First-principles data

1. MoGeSi (I4mm, No. 107), (001) plane strained biaxially by +1%: r²SCAN (remark: doubtful) density of electronic states g(E) within roughly 0.2 eV on either side of the Fermi level 0.081 states/eV per atom
2. AlBN2 (P-3m1, No. 164): SevenNet-0+D3(BJ) (machine-learned potential) volume 11 Å³ per atom
3. PtCuIn (F-43m, No. 216): GGA-PBEsol lowest optical phonon frequency at Γ (imaginary shown as negative) 116.9 cm⁻¹
4. PdBrCl (Cc, No. 9), under uniaxial strain of -1% in the [100] direction: rev-vdW-DF2 direction-averaged hole mass mh (harmonic mean) 1.754 mₑ, E_strain 0.324 meV per atom, longitudinal stress in uniaxial tension (+) or compression (−) -0.293 GPa
5. Ga6Se7 (P21/m): PET-OMAD-S (machine-learned potential) (remark: doubtful: it relaxed to a cell whose proportions differ from the given one's by over 8%) shear modulus (VRH average) 18.57 GPa, Hill-averaged Young's modulus 46.80 GPa, Hill-averaged Poisson ratio 0.260, vL (polycrystal) 3.186 km s⁻¹, transverse wave speed cT in a polycrystalline solid 1.814 km s⁻¹, elastic Debye temperature θD 214.3 K
6. wurtzite ZnO (P63mc), +2% uniaxial strain along [0001]: GW (G0W0 from PBE) calculated direct gap Eg,dir 1.783 eV [measured: unstrained ZnO (P63mc): band gap 3.37 eV (300 K)]
7. ScPb2SbO6 (P4/mmm), -1% uniaxial strain along [110]: GGA-PBEsol conduction-band effective mass 0.28 mₑ
8. HfSc3N4 (Pm-3m, No. 221): r²SCAN density of electronic states g(E) within roughly 0.2 eV on either side of the Fermi level 0.141 states/eV per atom
9. ordered Zr0.5Ti0.5Si (Pmn21, No. 31), under uniaxial strain of +3% in the [100] direction: PET-OMat-S (machine-learned potential) E_strain 7.633 meV per atom, longitudinal stress in uniaxial tension (+) or compression (−) 5.403 GPa
10. WN (P-6m2), on the lattice of NbN: LAK calculated band gap 0.0 eV
11. Na3FeO4 (sodium ferrate(V)) (Pmn21, No. 31), (001) plane strained biaxially by +1.6%: DFT-LDA longest O–X distance (X = first-shell neighbor) 1.736 Å, out-of-plane strain normal to (001) -1.275 %
12. Li4NiPdAs4 (C2/m), +0.5% biaxial strain in the (001) plane: GGA-PBEsol a-axis length 12.64 Å, unit-cell edge length b 5.391 Å, lattice parameter c 5.041 Å, mass density 4.761 g/cm³, average nearest-neighbor distance 2.522 Å, shortest bond length from Ni to its first coordination sphere 2.374 Å
13. TiTaVSi6 (P2, No. 3): GGA-PBEsol formation enthalpy -0.6 eV atom⁻¹
14. ordered Sn0.375Ge0.625 (P3m1, No. 156): GGA-PBEsol a-axis length 4.241 Å, lattice parameter c 13.92 Å, mass density 5.510 g/cm³, average nearest-neighbor distance 2.545 Å, shortest bond length from Ge to its first coordination sphere 2.459 Å, longest Ge–X distance (X = first-shell neighbor) 2.631 Å
15. Ga4PAs2Sb (Amm2, No. 38), under uniaxial strain of +1% in the [010] direction: GGA-PBE longest Sb–X distance (X = first-shell neighbor) 2.632 Å, strain averaged over the two transverse directions -0.223 %
16. TaMo2C3 (P-6m2), +1.6% uniaxial strain along [0001], other dimensions held: GGA-PBE density of electronic states g(E) within roughly 0.4 eV on either side of the Fermi level 0.410 states/eV per atom, E_strain 6.638 meV per atom, longitudinal stress in uniaxial tension (+) or compression (−) 12.12 GPa
17. VSnS4 (P3m1): PBE+D3(BJ) a-axis length 3.471 Å, lattice parameter c 11.41 Å, mass density 4.155 g/cm³, average nearest-neighbor distance 2.469 Å, shortest bond length from S to its first coordination sphere 2.405 Å, longest S–X distance (X = first-shell neighbor) 2.532 Å
18. Mg6CdZnSe8 (Cmmm, No. 65), (100) plane strained biaxially by -0.5%: DFT-LDA longest Zn–X distance (X = first-shell neighbor) 2.676 Å, out-of-plane strain normal to (100) 0.330 %
19. Ge2As2Te5 (P-3m1), +1% uniaxial strain along [11-20]: rev-vdW-DF2 (remark: doubtful: the k-points may have missed a band edge, or a crossing of bands) calculated band gap 0.3 eV
20. PbSi4C5 (R3m, No. 160): SevenNet-l3i5 (machine-learned potential) volume 12 Å³ per atom
21. Sr2MnFeO6 (P4/mmm, No. 123): GGA-PBEsol formation enthalpy -2.2 eV atom⁻¹
22. TiMoN2 (P-6m2, No. 187), at 4 GPa: r2SCAN+rVV10 calculated band gap 0.0 eV
23. ordered In0.5Al0.5N (P3m1, No. 156): GGA-PBEsol volume 13 Å³ per atom
24. LaPb3 (Pm-3m, No. 221), in the LaSn3 lattice: GGA-PBEsol bulk modulus 84 GPa